Simulation summary

Crystal, Space group, Case, experimental value, Functional, Remark, Result
orthorhombic nickel monosilicide, Pnma, "wavelength: 633, thickness: 10", -, "r2SCAN, for the best-conducting or the mean polarisation", above a zero of ε1 at 1.29 eV that is too damped to count, lowest plasmon energy (best-conducting or mean polarization) 20.93 eV
orthorhombic arsenic pentoxide, -, -, formation enthalpy -1.369 eV/atom, r2SCAN+rVV10, -, E_f -1.26 eV atom⁻¹
ZrNbRh6, P63/mmc, -, -, r²SCAN, -, "r2SCAN electron-phonon resistivity at 300 K in the lowest-resistivity direction, including any SOC correction 14.50 μΩ-cm"
InSbS3, Pnma, -, -, Boltzmann equation in r2SCAN+rVV10, -, "wave-like tunneling fraction of the lattice thermal conductivity at 300 K from the Boltzmann transport equation with r2SCAN 16.00 %; mean relative spectral width of the phonon modes at 300 K from Boltzmann transport theory at the r²SCAN level 4.30 %; r2SCAN BTE lattice thermal conductivity at 300 K, averaged over x, y and z 1.44 W/(m K)"